DFT results

rhombohedral Cu3VTe3S (space group R3m), antisite vanadium on the Cu sublattice by r2SCAN with HSE06 band edges -> ZPL (e⁻ capture at q = +1) 0.78 eV, Franck-Condon shift dFC for capture of an electron by a center of charge +1 0.08 eV, peak photon energy emitted if electron capture by the +1 charge state is radiative 0.70 eV, PL FWHM (300 K, electron capture, initial charge +1) 0.15 eV